Lu substituting for Y in YCu4 [I4/mmm] (25% Lu) was studied in LDA, where its density of states within about 0.4 eV of the Fermi level equals 0.443 states/eV per atom.

trigonal Nb3WCr8 [P3m1, no. 156] was studied in OFR2, where its density of states within about 0.4 eV of the Fermi level equals 1.177 states/eV per atom.

Zn incorporated on the Al sublattice in tetragonal TiAlN2 [I-42d, no. 122] (1 out of 8) was studied in OFR2, where its density of states within about 0.4 eV of the Fermi level equals 0.480 states/eV per atom.

Sn incorporated on the In sublattice (4-fold site) in monoclinic Sr2Pd2In3 [C2/m, no. 12] (1 out of 12) was studied in vdW-DF2, where its density of states within about 0.4 eV of the Fermi level equals 0.512 states/eV per atom.